Calculated properties

wurtzite gallium(III) nitride (P6_3mc, No. 186), Ca(Ga)–Fe(Ga) center, charge -1, spin 5/2, about Cs symmetry, nucleus: Fe with 4 N at 1.89 to 2.00 Å, part of the defect and with the most spin
functional: HSE06 hybrid DFT
remark: transition-metal guests' couplings missed their lab check; the orbital term is left out, and may be large
⁵⁷Fe hyperfine coupling constant A_1 (principal values A_1, A_2, A_3 in order of increasing magnitude): -14.7 MHz
intermediate-magnitude eigenvalue of the iron-57 hyperfine A-tensor: -15.0 MHz
principal ⁵⁷Fe hyperfine coupling constant of largest magnitude: -15.7 MHz
core polarisation contribution to the ⁵⁷Fe Fermi contact coupling: -27.0 MHz